Simulation summary

Q: What does HSE06 give for a Si vacancy near the interface of pseudomorphic Si0.75Ge0.25 on Si(001) (0.7 Å into the Si from interface 1, at a site bonded to 4 Si) (remark: one site in one model; this method missed its lab check)?
A: The isotropic hyperfine coupling constant A$_{iso}$ of the 29Si nucleus with the most spin density, charge state +1 is -273.1 MHz.

Q: What does HSE06 give for a C vacancy near the interface of SiO2 on 4H-SiC(1-100) (5.6 Å into the 4H-SiC from interface 1, at a site bonded to 4 Si) (remark: one site in one model; this method missed its lab check)?
A: The isotropic hyperfine coupling constant A$_{iso}$ of the 29Si nucleus with the most spin density, charge state +1 is -282.3 MHz.

Q: What does HSE06 give for interstitial H near the interface of SiO2 on Si(001) (7.1 Å into the Si from interface 1, bonded to 2 Si at charge +1, bonded to 1 Si at charge -1) (remark: one site in one model; this method missed its lab check)?
A: The isotropic hyperfine coupling constant A$_{iso}$ of the 29Si nucleus with the most spin density, charge state 0 is -126.2 MHz.

Task: estimate the HSE06 result for a Ge vacancy near the SiO$_{2}$/Si$_{0.75}$Ge$_{0.25}$(001) interface (Si$_{0.75}$Ge$_{0.25}$ strained to Si) (2.1 Å into the Si0.75Ge0.25 from interface 1, at a site bonded to 1 Ge + 3 Si) (remark: one site in one model; this method missed its lab check).
Answer: isotropic hyperfine coupling constant A$_{iso}$ of the 29Si nucleus with the most spin density, charge state +1 -270.0 MHz

Task: estimate the HSE06 result for a silicon vacancy (V_Si) in the vicinity of the Si(001)-HfO$_{2}$ interface (8.5 Å into the Si from interface 1, the upper (001) face of Si against HfO2, at a site bonded to 4 Si) (remark: one site in one model; the defect moves or rebonds away from this site; this method missed its lab check).
Answer: isotropic hyperfine coupling constant A$_{iso}$ of the 29Si nucleus with the most spin density, charge state -1 -274.4 MHz

Task: estimate the HSE06 result for a Si vacancy close to the interface of a Si$_{0.5}$Ge$_{0.5}$ epilayer pseudomorphically strained to Si(001) (0.7 Å into the Si from interface 1, at a site bonded to 1 Ge + 3 Si) (remark: one site in one model; this method missed its lab check).
Answer: isotropic hyperfine coupling constant A$_{iso}$ of the 29Si nucleus with the most spin density, charge state +1 -299.2 MHz

Q: What does HSE06 give for an N vacancy near the interface of Si3N4 on the polar faces of Al0.25Ga0.75N (1.2 Å into the amorphous Si3N4 from interface 1, the metal face, (0001), of Al0.25Ga0.75N against Si3N4, at a site bonded to 1 Ga + 2 Si) (remark: one site in one model; this method missed its lab check)?
A: The isotropic hyperfine coupling constant A$_{iso}$ of the 29Si nucleus with the most spin density, charge state 0 is -585.8 MHz.

Task: estimate the HSE06 result for a Si dangling bond (backed by two N and one O) near the interface of SiO2 on Si3N4 (0.7 Å into the amorphous Si3N4 from interface 2) (remark: one site in one model; this method missed its lab check).
Answer: isotropic hyperfine coupling constant A$_{iso}$ of the 29Si nucleus with the most spin density, charge state 0 -1103.6 MHz

Task: estimate the HSE06 result for a silicon vacancy (V_Si) in the vicinity of the Si(001)-Si$_{4}$O$_{5}$N$_{2}$ interface (0.6 Å into the Si from interface 2, at a site bonded to 2 O + 2 Si) (remark: one site in one model; the carrier is trapped on other atoms nearby; a charge may be bound only by the small cell; this method missed its lab check).
Answer: isotropic hyperfine coupling constant A$_{iso}$ of the 29Si nucleus with the most spin density, charge state +1 -240.8 MHz

Q: What does HSE06 give for an N vacancy near the interface of Si2N2O on Si(001) (4.6 Å into the amorphous Si2N2O from interface 2, at a site bonded to 3 Si) (remark: one site in one model; this method missed its lab check)?
A: The isotropic hyperfine coupling constant A$_{iso}$ of the 29Si nucleus with the most spin density, charge state 0 is -892.3 MHz.

Task: estimate the HSE06 result for a Ga dangling bond (backed by three N) with Si in place of the Ga near the interface of SiO2 on the polar faces of GaN (0.6 Å into the GaN from interface 1, the Ga face, (0001), of GaN against SiO2) (remark: one site in one model; this method missed its lab check).
Answer: isotropic hyperfine coupling constant A$_{iso}$ of the 29Si nucleus with the most spin density, charge state +1 -796.8 MHz

Task: estimate the HSE06 result for nitrogen vacancy near the Si$_{3}$N$_{4}$/Si(001) interface (0.5 Å into the Si from interface 2, at a site bonded to 3 Si) (remark: one site in one model; this method missed its lab check).
Answer: isotropic hyperfine coupling constant A$_{iso}$ of the 29Si nucleus with the most spin density, charge state 0 -164.3 MHz

Task: estimate the HSE06 result for a Si dangling bond (backed by three Si) near the interface of HfO2/SiO2 on Si(001) (model 2) (0.8 Å into the Si from interface 1, the upper (001) face of Si against SiO2) (remark: one site in one model; this method missed its lab check).
Answer: isotropic hyperfine coupling constant A$_{iso}$ of the 29Si nucleus with the most spin density, charge state 0 -264.2 MHz

Task: estimate the HSE06 result for V_O near the interface of m-HfO$_{2}$ (001) over amorphous SiO$_{2}$ (6.2 Å into the amorphous SiO2 from interface 2, at a site bonded to 2 Si) (remark: one site in one model; this method missed its lab check).
Answer: isotropic hyperfine coupling constant A$_{iso}$ of the 29Si nucleus with the most spin density, charge state +1 -1145.4 MHz

Q: What does HSE06 give for a vacant O site near the boundary between HfO$_{2}$/SiO$_{2}$ and a Si$_{0.75}$Ge$_{0.25}$(001) layer constrained to the in-plane Si lattice constant (0.1 Å into the amorphous SiO2 from interface 1, the upper (001) face of Si0.75Ge0.25 against SiO2, at a site bonded to 2 Si) (remark: one site in one model; this method missed its lab check)?
A: The isotropic hyperfine coupling constant A$_{iso}$ of the 29Si nucleus with the most spin density, charge state -1 is -416.2 MHz.

Task: estimate the HSE06 result for oxygen vacancy near the a-SiO$_{2}$/a-InGaZnO$_{4}$ interface (0.1 Å into the amorphous SiO2 from interface 2, at a site bonded to 2 In + 1 Si) (remark: one site in one model; this method missed its lab check).
Answer: isotropic hyperfine coupling constant A$_{iso}$ of the 29Si nucleus with the most spin density, charge state +1 -612.5 MHz

Task: estimate the HSE06 result for oxygen vacancy near the a-Al$_{2}$O$_{3}$/a-SiO$_{2}$ interface (4.7 Å into the amorphous SiO2 from interface 1, at a site bonded to 2 Si) (remark: one site in one model; this method missed its lab check).
Answer: isotropic hyperfine coupling constant A$_{iso}$ of the 29Si nucleus with the most spin density, charge state +1 -348.1 MHz

Q: What does HSE06 give for an N vacancy near the interface of Si$_{3}$N$_{4}$ on polar GaN surfaces (3.7 Å into the amorphous Si3N4 from interface 1, the Ga face, (0001), of GaN against Si3N4, at a site bonded to 3 Si) (remark: one site in one model; the defect moves or rebonds away from this site; this method missed its lab check)?
A: The isotropic hyperfine coupling constant A$_{iso}$ of the 29Si nucleus with the most spin density, charge state 0 is -213.0 MHz.

Task: estimate the HSE06 result for a silicon dangling bond with three silicon back bonds near the interface of ZrO$_{2}$ on SiO$_{2}$/Si(001) (0.6 Å into the Si from interface 1, the upper (001) face of Si against SiO2) (remark: one site in one model; this method missed its lab check).
Answer: isotropic hyperfine coupling constant A$_{iso}$ of the 29Si nucleus with the most spin density, charge state 0 -261.8 MHz

Q: What does HSE06 give for near-interface V_O in a Hf$_{0.5}$Zr$_{0.5}$O$_{2}$/SiO$_{2}$/Si(001) heterostructure (2.2 Å into the amorphous SiO2 from interface 1, the upper (001) face of Si against SiO2, at a site bonded to 2 Si) (remark: one site in one model; this method missed its lab check)?
A: The isotropic hyperfine coupling constant A$_{iso}$ of the 29Si nucleus with the most spin density, charge state +1 is -1263.9 MHz.